formula & space group & method & remark & formation energy per atom [eV atom⁻¹] & experimental value \\
\hline
In$_{3}$B$_{2}$SbAs$_{4}$ & No. 44 & TM & doubtful: it includes the strain energy of another functional's geometry & 0.23 & - \\
IrCs2Cl4IBr & I4mm, #107 & GGA-PBEsol & - & -1.20 & - \\
Cd$_{2}$Ga$_{2}$Sn$_{3}$ & No. 2 & GGA-PBEsol & - & 0.06 & - \\
NbSe & P-6m2 & HSE & doubtful: it includes the strain energy of another functional's geometry & -0.69 & - \\
Sc$_{3}$Ni & No. 63 & BLYP & doubtful: it includes the strain energy of another functional's geometry & -0.32 & - \\
Al2SSe2 & Immm & RPA@r2SCAN & - & -1.04 & - \\
AuAg & No. 11 & WC & doubtful: it includes the strain energy of another functional's geometry & -0.05 & Ag0.5Au0.5 (alloy, Fm-3m): formation enthalpy -0.95 kcal/mol (solid solution) \\
Mg2SnSiN4 & I-4 & AM05 & doubtful: it includes the strain energy of another functional's geometry & -0.73 & - \\
NiAl$_{7}$ & No. 139 & HSE & - & -0.13 & - \\
CoPd$_{3}$Ge$_{2}$ & No. 156 & PET-OMat-S (machine-learned potential) & - & -0.30 & - \\
TaPd$_{8}$ & No. 139 & GGA-PBEsol & - & -0.34 & - \\
Y$_{3}$P$_{2}$ & No. 166 & OFR2 & - & -1.38 & - \\
ordered Ba$_{1.5}$Ca$_{0.5}$HfS$_{4}$ & No. 164 & SevenNet-l3i5 (machine-learned potential) & - & -1.81 & - \\
ZnSiO3 & Amm2 & SevenNet-0 (machine-learned potential) & - & -2.21 & ZnSiO3 (phase not stated): formation enthalpy -1260 kJ/mol (298 K) \\
TiIrSi & No. 189 & RPA@r2SCAN & - & -0.94 & - \\
Ir$_{5}$Au & No. 123 & PET-OMAD-S (machine-learned potential) & - & 0.11 & - \\
Rb$_{2}$TlLuCl$_{6}$ & No. 123 & GGA-PBEsol & - & -1.78 & - \\
KHgF$_{3}$ & No. 221 & PBEsol+D3 & - & -2.29 & - \\
Lu$_{2}$InSi$_{2}$ & No. 71 & LDA & doubtful: it includes the strain energy of another functional's geometry & -0.63 & - \\
Y$_{3}$SnN & No. 221 & SevenNet-l3i5 (machine-learned potential) & - & -1.14 & - \\
Ta$_{2}$Mn$_{4}$FeIr & No. 6 & MACE-MPA-0 (machine-learned potential) & not the ground state & -0.11 & - \\
Cu$_{2}$CdSiS$_{2}$Se$_{2}$ & No. 5 & HSE & - & -0.59 & - \\
Ba$_{4}$SbTe$_{2}$I & No. 67 & PET-OMat-S (machine-learned potential) & - & -1.60 & - \\
MgSc2Se4 & P-42m & HSE & - & -1.57 & - \\